Computed values

Crystal, Symmetry, System, Functional, Remark, Result
gas-phase reaction Bi(NiPr2)3 → Bi(NiPr2)2 + NiPr2, -, -, PBE0-D3(BJ), not checked against measurements, bond strength as the dissociation enthalpy at T = 298 K 150.1 kJ mol⁻¹; reaction entropy at 298 K and 1 bar 236 J/(mol K)
clean W(110), -, "reaction Hf(OiPr)4 → Hf(OiPr)3* + OiPr* (Hf(OiPr)4 = tetraisopropoxohafnium) at a full inhibitor layer of acetylacetone (enol) (bound by Hacac → C5H7O2* + ½ H2; 2.7 per nm²), 1.48 nm² periodic slab, gas held at 10 Pa", transition-state theory on optB88-vdW//r2SCAN+rVV10, "not checked against measurements; an unconfirmed saddle; the product can fall back, so it assumes a further step that takes 1 s; with estimated vibrations", "log10(r_net / s⁻¹) per site at 150 °C, competing reactions neglected -28.1; log10(r_net / s⁻¹) per site at 250 °C, competing reactions neglected -26.2; log10(r_net / s⁻¹) per site at 350 °C, competing reactions neglected -25.0"
alpha-quartz silicon dioxide, -, "Pt_{i} center, charge +1, spin 1/2, about C2 symmetry, nucleus: Si with 4 O at 1.59 to 1.67 Å, 2.78 Å from the atom with the most spin, mean of 2 alike", HSE, the isotropic part lacks core polarization, ²⁹Si HFC A_xx (principal value of smallest magnitude) 1.99 MHz; ²⁹Si hyperfine parameter A_2 (principal values ordered by magnitude) 3.17 MHz; largest-magnitude principal value of the ²⁹Si hyperfine tensor 3.44 MHz
Si0.25Ge0.75(001)-(2×1) with all other surface sites capped by H, -, "band of the rock of SiH3 bonded to Si (mixed with the motion of the slab's own bonds; 4 modes per cell) at the reacting site after the step Si2H6(g) → SiH3* + SiH3* (at the two atoms of one dimer (bare Si and bare Si)), cell covering 2.5 square nanometres", rev-vdW-DF2, not checked against measurements; the product may have lower forms, IR intensity per cell with the field normal to the surface 1.0 km/mol
HfO2 (polar orthorhombic Pca2₁) doped with Sr on 9.38% of the cation sublattice and charge-balanced by vacancies on 4.69% of O sites, -, "mechanically free, single Hf29Sr3O61 SQS, monodomain, long axis as 1, polarization as 3, sign of P taken from the fluorite reference", HSE, "not checked against measurements; the polar phase is strongly distorted; uncertain, as one strain is very soft", piezoelectric charge coefficient (d31) 160.1 pm/V; piezoelectric charge coefficient (d32) 200.5 pm/V; piezoelectric charge coefficient (d15) 580.8 pm/V; piezoelectric charge coefficient (d24) 933.3 pm/V
interstitial oxygen in amorphous indium gallium zinc oxide (In:Ga:Zn = 2:3:1), -, "at a site where it rests at charge 0 as a peroxide ion, with O bonded to Ga at 1.93 Å, In at 2.18 Å, In at 2.41 Å, and O bonded to Ga at 2.04 Å, Ga at 2.25 Å", r²SCAN, "a learned potential made the glass; not checked against measurements, and a related check on crystals missed; one site in one model", (0/-2) thermodynamic transition level above the valence band edge 0.53 eV
clean C54-TiSi2(001), -, "surface Ti atom (bonded to 8 Si, and to Cl of the adsorbate; 0.1 Å above the adsorbate-free surface's top heavy atom; one of 3 alike) beside intact adsorbed BCl3, surface coverage 0.64 nm⁻²", PBEsol ΔSCF on r2SCAN+rVV10 geometries, "its lab check passed, but had no case like this; the thin slab distorts; the surface is metastable, as it has a lower form", Ti 2p3/2 BE shift from the substrate signal 0.61 eV
the reaction PtCl2(CO)2* + SiCl3* → PtCl(CO)2* + SiCl4* on Si-terminated PtSi(011) (axes b < a < c), -, -, RPBE//rev-vdW-DF2, a pose with a barely broken bond is lower; further bonds break past the saddle, ΔE‡ from the separately adsorbed reactants 0.75 eV
single gas-phase pair of neutral Br and Au atoms, -, "lowest state found, referenced to the free atoms", scalar-relativistic LDA, not checked against measurements, pair interaction energy at an interatomic distance of 1.4 Å 31.90 eV; pair interaction energy at an interatomic distance of 1.5 Å 18.61 eV; pair interaction energy at an interatomic distance of 1.6 Å 10.01 eV; pair interaction energy at an interatomic distance of 1.8 Å 0.984 eV; pair interaction energy at an interatomic distance of 2 Å -2.461 eV; pair interaction energy at an interatomic distance of 2.2 Å -3.475 eV
amorphous Ga-Zn oxide (Ga:Zn = 1:2), -, "O atom (bonded to 1 Ga and 2 Zn; 3.53 Å from the defect) at an O vacancy (charge 0; the missing O was bonded to 2 Ga and 2 Zn; nearest metals Ga at 1.6 Å, Ga at 1.7 Å, Zn at 2.6 Å, Zn at 2.8 Å and Zn at 3.3 Å)", r²SCAN, not checked against measurements; a learned potential made the glass; includes a lasting rearrangement of the glass; with the core hole its sign may differ, "initial-state chemical shift of the O 1s binding energy from its mean in the defect-free film -0.51 eV; O 1s binding energy shift in the initial-state approximation, relative to the same atom without the defect -0.41 eV"
substitutional Si on the Hf site with a paired O vacancy at the 180° domain boundary on the (010) plane in polar Pca2₁ Hf0.5Zr0.5O2, -, "tetragonal displacement pattern kept, polar layers unshifted, cations ordered on alternate (001) planes, 0 charge state, defect at (x, y, z) = (0, 0, 0) and (0.25, -0.25, 0.25) of the nonpolar parent cell, 3-fold O site, areal defect density 1/(53 Å²) on the wall, which moves with no O leaving its cation tetrahedron", PBEsol on r2SCAN+rVV10 geometries, not checked against measurements; the defect partly reverses its neighbours; the wall slides freely from some places; only estimated from the clean wall's barrier, "highest overall energy barrier for domain-wall motion past the defect in the easier direction 1.068 eV; overall barrier to wall passage through the defect, higher-barrier direction 1.173 eV"
aqueous-phase addition reaction [WO2F4]²⁻ + HF → [WOF5(OH)]²⁻, -, -, PBE0-D3(BJ)/SMD//B3LYP-D4 with 12 explicit outer waters, "not checked against measurements, and ωB97M-V/SMD's mean absolute error on binding constants is 1.8 log units", log K at 25 °C -12.1
C2(ads) → 2 C(ads) on NiAl(110) (Al/Ni termination), -, -, rev-vdW-DF2, not checked against measurements, ΔE_rxn (species adsorbed separately) 0.28 eV
wurtzite-type AlN with lanthanum substituted on 8.33% of the cation sites, -, "(0001) film, 0% biaxial strain, one Al44La4N48 SQS", GGA-PBEsol, the same calculation in HSE06 missed its lab check, calculated band gap E_g (counting any defect levels) 2.8 eV
clean Ir(100), -, "removal of one surface atom as Ir(g), simulation cell with a 1.18 nm² cross-section parallel to the surface", r2SCAN+rVV10, not checked against measurements; an upper bound, "lowest-energy removal cost among the sites examined, any ligands taken off the surface 8.32 eV"
"aqueous cleavage of the In-O bond of In(OH)2(H2O)-OGa(OH)2(H2O) (a cluster model of an oxide of In, Ga, Zn or Sn, such as IGZO or ITO) by H2O2 (keeping its O-O bond)", -, "3 additional explicit water molecules, 1 M etchant, pathway in which the metal first binds the incoming group", LC-ωPBE-D3(BJ)/SMD//B3LYP-D4, "this method missed its lab check; the change with temperature is unreliable; the metal has fewer neighbors than in many solids, so may react far more easily than its film; the metal may hold too few waters; ωB97M-V's barriers on metals are below measured ones; forms with a further bridge, which can be much lower, were left out", log10 of the per-bond transition state theory rate in s⁻¹ at 80 °C in 1 M etchant 6.7
surface reaction RuCl2(CO)3(ads) + Si(CH3)3(ads) → RuCl(CO)3(ads) + SiCl(CH3)3(ads) on Ru(0001), -, -, RPBE//rev-vdW-DF2, an earlier saddle may be higher, ΔE‡ from the separately adsorbed reactants 1.55 eV
third transition state in the aqueous cleavage of the Si-Si bond of Si(OH)-Si across the dimer of a nine-atom cage cut from Si(100) and capped with H (a cluster model of silicon) by HF2⁻, -, "3 further explicit waters, etchant at 1 mol/L, associative path; at this point: H transfer", B3LYP-D4/C-PCM, -, r(Si–Si_leaving) 3.943 Å; magnitude of the unstable-mode frequency 945 1/cm
reaction BCl3(AsH3)(g) → BCl2(AsH3)(g) + Cl(g), -, -, ωB97M-V//ωB97X-D3(BJ), not checked against measurements, BDE at 0 K 4.71 eV
"OH/4H-SiC(0001) (1 ML, Si on-top sites)", -, "band of the Si-C stretch of CH3 bonded to Si (mixed with the rock of CH3 bonded to Si; 2 modes per cell) at the reacting site after the step O-H* + SiMe3(NMe2) → O-SiMe3* + HNMe2, cell covering 1.0 square nanometres", GGA-PBEsol, not checked against measurements; an idealized termination; the product may have lower forms, IR intensity per cell with the field normal to the surface 0.2 km/mol
one lithium atom on an unsupported 1H-MoS2 monolayer with a pair of sulfur vacancies stacked directly above one another in the two faces, -, -, RPBE on r2SCAN+rVV10 geometries, not checked against measurements; the path crosses beside the opening, energy barrier for passing through the monolayer from the landing site 4.55 eV
the aqueous cleavage of the Si-Ge bond of SiH(GeH3)(SiH3)-GeH3 (a cluster model of SiGe) by water, -, "3 further explicit waters, in pure water, associative path", ωB97M-V/C-PCM//B3LYP-D4, "this method missed its lab check; no saddle was found, so a constrained structure stands in for it", Gibbs free energy change ΔG on going from the separated reactants to the second TS (Si–Ge scission) at 25 °C 136.0 kJ mol⁻¹
amorphous InGaZnO4 cooled from the melt at 270 K/ps, -, "Zn atom (bonded to 4 O and 1 H; to 5 O without the defect; 1.93 Å from the defect) at an O vacancy holding one H (charge +1; as H on metal; the missing O was bonded to 2 In and 2 Zn; nearest metals Zn at 1.7 Å, Zn at 2.0 Å, In at 2.1 Å, In at 3.0 Å and In at 3.5 Å)", r²SCAN, such values missed their lab check; a learned potential made the glass, ⁶⁷Zn quadrupole coupling C_Q (eQV_zz/h) 24.5 MHz; asymmetry parameter of the nuclear quadrupole interaction 0.22
4H polytype of CaHfO3, -, zero applied stress, LDA, not checked against measurements; the 4H hexagonal cell's phonons weren't tested, ΔE vs. perovskite 605.1 meV per formula unit
As dangling bond (backed by two Ga and one As) with added H near the interface of Al2O3 on As-terminated GaAs(001), -, "1.2 Å inside GaAs from interface 2, where its bottom As-terminated (001) surface meets Al2O3", HSE, one site in one model; a lower structure may be missing; not checked against measurements, "final-minus-initial energy of the passivation reaction, exchanging atoms with molecular H2, at E_F = E_v + E_g/2 of GaAs 0.48 eV"
the gas-phase dissociation ZnH(NiPr2) → Zn(NiPr2) + H, -, -, r2SCAN-D4//ωB97X-D3(BJ), not checked against measurements, BDE at 0 K 3.43 eV
gas-phase reaction GeMe3(OEt) → GeMe2(OEt) + Me, -, -, CCSD(T)//PBE0-D3(BJ), -, bond strength as the dissociation enthalpy at T = 298 K 338.7 kJ mol⁻¹
HfO2 (Pca2₁) doped with Si at 6.25% of the cation sublattice, -, "(001) film biaxially strained by -2%, one Hf30Si2O64 SQS, P reversal in 32 f.u., lowest path found, path unconstrained", r²SCAN, not checked against measurements; the saddle is unconfirmed, "transition-state energy for polarization switching, relative to the initial polar state 14.8 meV per formula unit"
adsorbed HfCl4 on a bare β-Si3N4 (10-10) surface, -, "coverage 0.76 per nm², reacted: split into HfCl2 (on N and Si) and 2 × Cl (on Si), 2 Hf-Cl bonds opened", HSE06-D3//r2SCAN+rVV10, not checked against measurements; other products may be lower, reactive adsorption energy from the gas (negative if exothermic) -6.74 eV
A-type lanthanum(III) oxide, -, "Mn_{La} center, spin state with total moment 2 μB for defect charge +4 and 1 μB for defect charge +3", DD-r2SCAN, the spin is unsure; may be a broken-symmetry spin state; such values missed their lab check, "lattice relaxation energy in charge state +4, starting from the relaxed structure of charge state +3 1.07 eV; Huang–Rhys factor on the q = +4 potential energy surface, starting from the q = +3 structure 44; energy of the effective phonon mode at charge +4, 1D configuration coordinate for the +4/+3 transition 20 meV; lattice relaxation energy in charge state +3, starting from the relaxed structure of charge state +4 1.21 eV; Huang–Rhys factor on the q = +3 potential energy surface, starting from the q = +4 structure 46; energy of the effective phonon mode at charge +3, 1D configuration coordinate for the +4/+3 transition 22 meV"
reaction Al(N(CH3)2)* → Al* + N(CH3)2* on Al-terminated γ-TiAl(110), -, -, rev-vdW-DF2, -, "transition-state Al–N bond length for the bond being broken 3.49 Å; ν_imag of the transition state (magnitude, slab frozen) 52 1/cm; net Bader charge on the adsorbate in the activated complex -1.08 e; ΔZPE‡ (forward) -0.06 eV"
wurtzite ZnO, P63mc, interstitial K, r²SCAN, -, Bader charge of the K atom in charge state +1 0.74 e